DFT results

We ran DFT (LDA) on V2CrFe (space group Fm-3m, #225) and found that its formation energy is -0.23 eV per atom.

When BaSrZnP2 (space group Cmc21) is calculated with DFT-PBEsol (remark: without LO-TO splitting), the highest zone-center phonon is 275 cm⁻¹.

We ran PBEsol+DMFT on TiAlSi (space group Cmcm, #63) and found that its largest lasting moment of a d shell in the paramagnet is 0.118 μB, its largest instantaneous moment of a d shell is 1.634 μB and its mass enhancement of the quasiparticles is 1.128.

We ran GLLB-SC on ordered BeSn0.5Ge0.5As2 (space group I-4, #82) (+2% (001) biaxial strain, out-of-plane dimension fixed) and found that its calculated smallest direct gap is 1.411 eV.

We ran DFT-PBEsol on SrPtGa2 (space group R-3m, #166) and found that its resistivity times mean free path, ρλ (mean over directions) is 11.07 10⁻¹⁶ Ω m², its resistivity times mean free path, ρλ (in the basal plane) is 8.681 10⁻¹⁶ Ω m², its resistivity times mean free path, ρλ (along c) is 24.60 10⁻¹⁶ Ω m², its Poisson's ratio (Hill average) is 0.308, its longitudinal speed of sound in a polycrystal is 3.686 km/s and its transverse speed of sound in a polycrystal is 1.940 km/s.

When TiNb2Sb (space group P4_2/mmc, #131) is calculated with hybrid DFT (HSE06), the volume is 17.9 Å³ per atom.

We ran DFT-PBEsol on Ti3AuN (space group Pm-3m) and found that its magnetic moment is 0.12 μB per atom.

When MgCaO2 (space group R-3m, #166) ((0001) biaxial strain, ε = -0.8%) is calculated with hybrid DFT (HSE06), the calculated band gap is 6.08 eV.

When La3AuN3 (space group P4/mmm) is calculated with DFT (r2SCAN), the resistivity from phonons at 300 K (in the basal plane) is 20.17 μΩ cm, the resistivity from phonons at 300 K (along c) is 60.58 μΩ cm, the electron-phonon coupling constant λ is 0.209 and the electrons' mean free path at 300 K is 11.10 nm.

We ran hybrid DFT (HSE06) on RuRh2In2Ga (space group I4/mmm, #139) and found that its density of states within about 0.4 eV of the Fermi level is 0.211 states/eV per atom, its shear modulus (Hill average) is 83.36 GPa, its Young's modulus (Hill average) is 217.9 GPa, its highest zone-centre vibration of the computed cell is 240.4 cm⁻¹, its energy of mixing from RuRh2Ga3 and RuRh2In3 in the P4/mmm structure is 41.38 meV/atom and its Poisson's ratio (Hill average) is 0.307.

When IrGa2 (space group Fm-3m) is calculated with hybrid DFT (HSE06) (remark: doubtful: it includes the strain energy of another functional's geometry), the formation energy is -0.46 eV per atom.

We ran rSCAN on Ir5Cu (space group P4/mmm, #123) and found that its density of states within about 0.2 eV of the Fermi level is 0.905 states/eV per atom.